Crystal	Space group	System	lab value	Method	Remark	Result
Sc2MgFe	I4/mmm	-	-	r2SCAN meta-GGA	-	bulk modulus K 61 GPa
rhombohedral Bi3SbTe6	R-3m, no. 166	-	-	G0W0@HSE06 with spin-orbit coupling	-	signed inversion gap at the G0W0 level (negative when bands are inverted) -0.14 eV; G0W0 class margin 0.14 eV; lasting inversion energy from one-shot GW -0.14 eV
monoclinic Mn-Co-Ni compound Mn3CoNi4	C2/m, no. 12	-	-	r2SCAN meta-GGA	-	volume per atom 11.7 Å^3/atom
orthorhombic MoBiSbSe5	Pbam, no. 55	-	-	r2SCAN+rVV10	-	net magnetization 0.00 μ_B/atom
trigonal iron aluminum nitride FeAl3N4	P3m1, no. 156	-	-	r2SCAN meta-GGA	-	magnetization allowing for noncollinear spins 0.00 T; net magnetic moment per magnetic atom with unconstrained spin directions 0.00 μ_B
monoclinic manganese ruthenium silicide MnRu3Si4	P2_1, no. 4	-	-	PBEsol+DMFT at 600 K with a fixed double counting	-	magnetic-ion character at the poorer band edge in DMFT, set to 0 if gapless or if a wide band determines the gap 0.00 %
orthorhombic lithium cadmium gold sulfide LiCd2AuS4	Cmmm, no. 65	-	-	AFQMC on cohesion (with the RPA's size correction)	-	cohesive energy from auxiliary-field quantum Monte Carlo 3.01 eV atom⁻¹; correlation share of E_coh 51 %
monoclinic silver zinc platinum sulfide Ag2ZnPtS4	P2_1/c, no. 14	-	-	r2SCAN+rVV10	-	net magnetization 0.00 μ_B/atom
CuFe(CO3)2	P21/c	-	-	r2SCAN+U+rVV10	-	largest atomic magnetic moment 3.53 μ_B; μ0M 0.00 T; ferromagnetic stabilization energy relative to the lowest competing magnetic order -1 meV per magnetic atom
orthorhombic copper indium phosphide Cu6InP3	Pmm2, no. 25	-	-	r2SCAN+rVV10	-	volume per atom 15.2 Å^3/atom
orthorhombic rubidium copper palladium sulfide Rb2CuPd2S4	Fmmm, no. 69	-	-	r2SCAN+rVV10	-	enthalpy of formation -0.78 eV atom⁻¹
TaBO4	I41/amd	-	density = 7.86 g/cm³ (behierite)	HSE06 hybrid DFT	-	calculated smallest direct gap 5.30 eV; D_calc 8.04 g/cm3; energy relative to competing phases -56 meV per atom
Mn2Co4B3	Pmma	-	-	r2SCAN meta-GGA	-	volume per atom 9.2 Å^3/atom
hexagonal Mo3Cu2TeS4	P6/mmm, no. 191	-	-	r2SCAN meta-GGA	the magnetic order is undecided	largest atomic magnetic moment 1.44 μ_B; μ0M 0.07 T; abs((N_↑ − N_↓)/(N_↑ + N_↓)) at EF 16 %; ferromagnetic stabilization energy relative to the lowest competing magnetic order -37.5 meV per magnetic atom
orthorhombic iron titanium oxide Fe2TiO5	Cmcm, no. 63	-	density = 4.39 g/cm³ (pseudobrookite)	r2SCAN meta-GGA	-	D_calc 4.38 g/cm3; energy relative to competing phases 37 meV per atom; E_coh 5.79 eV atom⁻¹
orthorhombic Hf-Nb-Fe-Sn compound HfNb2Fe6Sn3	Immm, no. 71	double counting: fixed, bands: pbesol, kelvin: 600	-	PBEsol+DMFT at 600 K with a fixed double counting	-	magnetic-ion character at the poorer band edge in DMFT, set to 0 if gapless or if a wide band determines the gap 0.00 %
monoclinic zirconium tungsten selenide ZrWSe4	P2/m, no. 10	-	-	r2SCAN+rVV10	-	enthalpy of formation -1.00 eV atom⁻¹
orthorhombic titanium vanadium cobalt boride Ti4VCo2B12	Immm, no. 71	-	-	r2SCAN meta-GGA	-	D_calc 5.22 g/cm3; energy relative to competing phases 28 meV per atom; E_coh 6.51 eV atom⁻¹; density of states at the Fermi energy 0.23 per eV per atom
cubic AlFe4GeO8	P2_13, no. 198	-	-	r2SCAN meta-GGA	-	bulk modulus K 200 GPa
monoclinic Ge2N	Cc, no. 9	-	-	r2SCAN meta-GGA	-	calculated bandgap 0.72 eV
Cs3Mn3InAsF9	C222	-	-	r2SCAN meta-GGA	-	bulk modulus K 64 GPa
cubic bismuth rhodium oxide BiRhO3	Fd-3m, no. 227	-	-	r2SCAN meta-GGA	-	volume per atom 13.1 Å^3/atom
cubic protactinium silicide Pa3Si	Pm-3n, no. 223	-	-	r2SCAN meta-GGA	-	bulk modulus K 85 GPa
trigonal radium barium gold antimonide Ra2Ba4Au3Sb3	P-3m1, no. 164	-	-	r2SCAN meta-GGA	-	high-frequency dielectric constant ε∞ (r2SCAN) 14.76